Calculated properties

Formula & Space group & Case & Theory & Remark & Result \\
\hline
NiAs-type platinum monobismuthide & - & neutral Pt monovacancy (V_{Pt}), supercell of 32 atoms, under platinum-rich conditions & PET-OMat-S (machine-learned potential) & - & E_form 0.68 eV \\
Si2CGe & Pmn21 & P substituting for C, 12.5% P & PBE+D3(BJ) & - & average DOS within approximately ±0.4 eV of the Fermi level 0.128 states/eV per atom \\
PbCd5Se2S3Te & Cm & - & PET-OMat-S+D3(BJ) (machine-learned potential) & - & ω_max(Γ) of the simulation cell 268.7 cm⁻¹; mixing energy relative to PbCd5Se5Te and PbCd5S5Te in the Cm structure 12.33 meV/atom \\
Pt3S2Se4 & C2/m & neutral Se monovacancy (V_{Se}) (site 1 of 2), 27-atom host supercell, chemical potentials taken from the elemental phases & PET-OMAD-S (machine-learned potential) & doubtful: it includes the strain energy of another functional's geometry & E_form 1.96 eV \\